Task: estimate the DFT-LDA result for the (11-20) ordered Cd0.8Hg0.2S0.2Te0.8 surface in R3m, rhombohedral (4.5 Å film).
Answer: ionization energy 5.59 eV

Task: estimate the DFT-LDA result for a sheet of CaBi2O4 in R-3m (1 layer).
Answer: ionization energy 4.85 eV

Q: What does MS2 give for the (10-11) PbLi2Na2Sb2 surface in R-3m, rhombohedral (8.4 Å film)?
A: The ionization energy is 3.81 eV.

Q: What does r2SCAN meta-GGA give for the (010) GaIn2P2Sb surface in Cm, monoclinic (4.2 Å film)?
A: The ionization energy is 5.39 eV.

Q: What does HISS give for the (100) Sn2Ge3C surface in Imm2, orthorhombic (9.7 Å film)?
A: The ionization energy is 4.82 eV.

Q: What does HSE06 hybrid DFT give for a 2D form of Pb2BaC2O6F2 in R-3m, rhombohedral (2 layers)?
A: The ionization energy is 5.93 eV.

Q: What does HSE06 hybrid DFT give for the (110) TiTl2Cl2Br4 surface in C2/m, monoclinic (11.5 Å film)?
A: The ionization energy is 7.36 eV.

Task: estimate the r²SCAN+D3(BJ) result for a sheet of ZrTeHI in R3m (1 layer) (remark: doubtful).
Answer: ionization energy 4.58 eV

Q: What does TASK give for the (010) HgK2Cl4 surface in C2/m, monoclinic (6.2 Å film)?
A: The ionization energy is 5.78 eV.

Q: What does r²SCAN+rVV10 give for a 2D form of ZnPbSeTe in P3m1, trigonal (2 layers) (remark: doubtful)?
A: The ionization energy is 5.69 eV.

Q: What does HSE12 give for the (001) TiLiSi2O6 surface in C2/c, monoclinic (7.4 Å film)?
A: The ionization energy is 5.68 eV.

Task: estimate the vdW-DF-C09 result for a (010) thin film of ZnCdMgTe3 (about 9 Å thick (on the ordered crystal's own axes), with Se for the outermost Te).
Answer: ionization energy 5.60 eV

Task: estimate the DFT (PBEsol) result for the (100) ordered In0.2Ga0.8Sb surface in Imm2, orthorhombic (4.4 Å film).
Answer: ionization energy 4.86 eV

Q: What does HSE06 hybrid DFT give for a 2D form of La2GeI2 in R-3m, rhombohedral (1 layer)?
A: The ionization energy is 5.09 eV.

Q: What does DFT (PBEsol) give for the (010) ScLuY2O6 surface in P21/c, monoclinic (5.5 Å film)?
A: The ionization energy is 5.61 eV.

Task: estimate the HSE06 hybrid DFT result for the (100) Cd2MgSSe2 surface in Immm, orthorhombic (7.8 Å film).
Answer: ionization energy 5.73 eV

Q: What does PBEsol+D3(BJ)-ATM give for a (100) thin film of HgCd2Te3 (about 14 Å thick ({11-20} on the underlying hexagonal axes))?
A: The ionization energy is 5.17 eV.

Q: What does DFT-LDA give for the (001) rock salt silver chloride surface (13.6 Å film)?
A: The ionization energy is 5.75 eV.
In the lab, AgCl (Fm-3m) shows an ionisation energy of 6 eV (photoemission threshold).

Q: What does r²SCAN+rVV10 give for a sheet of CrClBr2 in C2/m (2 layers)?
A: The ionization energy is 6.99 eV.

Task: estimate the HSE06 hybrid DFT result for the point defect V_S^0 in a sheet of ordered GaTe0.5S0.5 (48-atom cell) (remark: doubtful).
Answer: ionization energy 5.19 eV

Task: estimate the r²SCAN+D3(BJ) result for a sheet of ThOI2 in R3m (1 layer).
Answer: ionization energy 6.08 eV

Q: What does rVV10 give for a sheet of Pt3SSe2Te3 in Cm (1 layer) (remark: doubtful)?
A: The ionization energy is 5.91 eV.

Task: estimate the HISS+SOC result for the (11-20) ZnBeMgTe3 surface in P3m1, trigonal (8.5 Å film).
Answer: ionization energy 6.05 eV

Q: What does r2SCAN meta-GGA give for the (001) FeTlBr3 surface in Pnma, orthorhombic (7.5 Å film)?
A: The ionization energy is 4.90 eV.

Q: What does optB86b-vdW give for a 2D form of Bi2SSe2 in R3m, rhombohedral (3 layers) (remark: doubtful)?
A: The ionization energy is 6.42 eV.

Task: estimate the LAK result for the (001) wolframite-type magnesium tungstate surface (7.4 Å film).
Answer: ionization energy 7.29 eV

Task: estimate the HSE12s result for a sheet of WMoS3Se in P2/m (1 layer) (remark: doubtful).
Answer: ionization energy 5.84 eV

Q: What does HSE06 hybrid DFT give for the (11-20) SnPb4S5 surface in R-3m, rhombohedral (6.2 Å film)?
A: The ionization energy is 4.39 eV.

Task: estimate the DFT (PBEsol) result for the (111) Cs2PoAt6 surface in Fm-3m, cubic (6.9 Å film).
Answer: ionization energy 5.42 eV

Task: estimate the GAM result for the (110) barium zinc oxysulfide surface in Pca21, orthorhombic (10.2 Å film).
Answer: ionization energy 4.22 eV

Q: What does MGGAC give for the (010) Zn2BeS3 surface in Imm2, orthorhombic (21.9 Å film)?
A: The ionization energy is 6.58 eV.

Task: estimate the mBEEF result for a 2D form of SnZr4Se10.
Answer: ionization energy 6.36 eV